Compound & Symmetry & Case & Theory & Density of states within about 0.2 eV of the Fermi level [states/eV per atom] \\
\hline
Pd2Si & P4/nmm & - & DFT (LDA) & 0.142 \\
Co4Ga3Al & P4/mmm & (110) surface, 10.0 Å film & HISS & 0.302 \\